Computed values

When the aqueous cleavage of the Al-O bond of Al(OH)2(H2O)-OSi(OH)3 (a cluster model of a silicate of Al) by NH2OH (by its O) (3 additional explicit water molecules, 1 M etchant, pathway in which the metal first binds the incoming group) is calculated with ωB97M-V/SMD//B3LYP-D4 (remark: this method missed its lab check; the metal has fewer neighbors than in many solids, so may react far more easily than its film; the metal may hold too few waters; ωB97M-V's barriers on metals are below measured ones; forms with a further bridge, which can be much lower, were left out), the Gibbs energy barrier at 25 °C (largest rise from the reactants or any minimum reached first) is 55.9 kJ/mol and the log10 of the Eyring rate per bond in s⁻¹ (25 °C, 1 mol/L of etchant) is 3.0. We ran ωB97M-V/SMD//B3LYP-D4 on the aqueous cleavage of the Si-F bond of SiH3-F by acid hydrolysis with H3O⁺ (3 further explicit waters, etchant at 1 mol/L, associative path) (remark: this method missed its lab check; probably too high, as the hydronium must stay beside the bond) and found that its Gibbs energy barrier at 25 °C (largest rise from the reactants or any minimum reached first) is 72.1 kJ/mol, its log10 of the Eyring rate per bond in s⁻¹ (25 °C, 1 mol/L of etchant) is 0.2 and its log10 of the second-order Eyring rate constant per bond in L mol⁻¹ s⁻¹ (25 °C, dilute limit) is 0.2. When the aqueous oxidation of the Ge-Sn bond of Ge(OH)3-SnH3 (a cluster model of GeSn) by H2O2 (3 further explicit waters, etchant at 1 mol/L, an alternative to the lowest path found, multistep oxidation) is calculated with r2SCAN-D4/SMD//B3LYP-D4 (remark: this method missed its lab check), the Gibbs energy barrier at 25 °C (largest rise from the reactants or any minimum reached first) is 95.0 kJ/mol. When aqueous-phase Si–N bond scission via acidic hydrolysis with H$_{3}$O⁺ at the SiF$_{2}$-NH site of a SiF$_{2}$NH(SiH$_{2}$NH)$_{2}$ ring cluster representing silicon nitride (etchant conc. 1 M, 3 added explicit waters, 2nd alternate to the lowest path located, associative type) is calculated with ωB97M-V/C-PCM//B3LYP-D4 (remark: this method missed its lab check; rough, as a constrained structure stands in for a saddle; ωB97M-V's Si-N barriers are far below those from measured etch rates), the Gibbs energy barrier at 25 °C (largest rise from the reactants or any minimum reached first) is 64.5 kJ/mol. We ran ωB97M-V/C-PCM//B3LYP-D4 on the oxidation of the Si–H bond in the silicon cluster model SiH(SiH$_{3}$)$_{2}$–H by aqueous H$_{2}$O$_{2}$ (alternative to the lowest reaction path found, via single-step oxidation, 3 extra explicit waters, c(etchant) = 1 mol/L) (remark: this method missed its lab check; a closed shell was kept, though an open one is lower; probably too high, as this functional overestimates saddles with a long O-O bond) and found that its Gibbs energy barrier at 25 °C (largest rise from the reactants or any minimum reached first) is 183.9 kJ/mol. We ran ωB97M-V/SMD//B3LYP-D4 on the breaking in water of the silicon–oxygen bond of Si(OSiH$_{3}$)F$_{2}$-OSiH$_{3}$, a cluster mimicking SiO$_{2}$, by NH$_{2}$OH binding through its own oxygen (3 additional explicit waters, etchant concentration 1 mol/L, associative mechanism, alternative to the lowest-energy path located) (remark: this method missed its lab check) and found that its Gibbs energy barrier at 25 °C (largest rise from the reactants or any minimum reached first) is 51.7 kJ/mol. When the aqueous cleavage of the Si-O bond of Si(OH)2-O in the ring Si(OH)2O(Si(OH)2O)3 (a cluster model of SiO2) by HF2⁻ (explicit solvation by 3 further H2O, 1 mol dm⁻³ etchant, by an associative mechanism) is calculated with ωB97M-V/C-PCM//B3LYP-D4 (remark: this method missed its lab check), the Gibbs energy barrier at 25 °C (largest rise from the reactants or any minimum reached first) is 47.0 kJ/mol and the log10 of the Eyring rate per bond in s⁻¹ (25 °C, 1 mol/L of etchant) is 4.6. When the aqueous cleavage of the Si-Cl bond of Si(OSiH3)2(OH)-Cl (a cluster model of SiO2 with leftover Cl) by water (+3 explicit H2O, pure H2O, direct, no adduct, not the lowest path found) is calculated with ωB97M-V/C-PCM//B3LYP-D4 (remark: this method missed its lab check), the Gibbs energy barrier at 25 °C (largest rise from the reactants or any minimum reached first) is 47.3 kJ/mol. When the aqueous oxidation of the Ge-Ge bond of Ge(GeH3)(SiH3)(OH)-GeH3 (a cluster model of SiGe) by peracetic acid (3 additional explicit water molecules, 1 M etchant, single-step oxidation) is calculated with PBE0-D3(BJ)/SMD//B3LYP-D4 (remark: this method missed its lab check; B3LYP-D4 and ωB97M-V disagree, so the saddle may be misplaced; ωB97M-V's barriers for Ge and SiGe are far above those from measured etch rates), the Gibbs energy barrier at 25 °C (largest rise from the reactants or any minimum reached first) is 114.2 kJ/mol and the log10 of the Eyring rate per bond in s⁻¹ (25 °C, 1 mol/L of etchant) is -7.2. When the wet-etch step in which aqueous OH⁻ breaks the Si-H bond of the silicon model cluster SiH(SiH$_{3}$)$_{2}$-H (2 additional explicit waters, etchant concentration 1 mol/L, associative mechanism, alternative to the lowest-energy path located) is calculated with PBE0-D3(BJ)/SMD//B3LYP-D4 (remark: this method missed its lab check), the Gibbs energy barrier at 25 °C (largest rise from the reactants or any minimum reached first) is 61.0 kJ/mol. When the aqueous oxidation of the Ge-Si bond of Ge(SiH3)(OH)2-SiH3 (a cluster model of SiGe) by HO2⁻ (3 further explicit waters, etchant at 1 mol/L, an alternative to the lowest path found, multistep oxidation) is calculated with DLPNO-CCSD(T)/CBS//B3LYP-D4 plus ωB97M-V/SMD solvation (remark: this method missed its lab check; ωB97M-V's barriers for Ge and SiGe are far above those from measured etch rates), the Gibbs energy barrier at 25 °C (largest rise from the reactants or any minimum reached first) is 28.2 kJ/mol. We ran r2SCAN-D4/SMD//B3LYP-D4 on Si–O bond cleavage in Si(OH)$_{3}$-OSn(OH)$_{3}$ (tin silicate cluster model) by HF$_{2}$⁻ in aqueous solution (explicit solvation by 3 further H2O, 1 mol dm⁻³ etchant, by an associative mechanism) (remark: this method missed its lab check; the metal has fewer neighbors than in many solids, so may react far more easily than its film; the metal may hold too few waters; forms with a further bridge, which can be much lower, were left out) and found that its Gibbs energy barrier at 25 °C (largest rise from the reactants or any minimum reached first) is 47.6 kJ/mol and its log10 of the Eyring rate per bond in s⁻¹ (25 °C, 1 mol/L of etchant) is 4.4.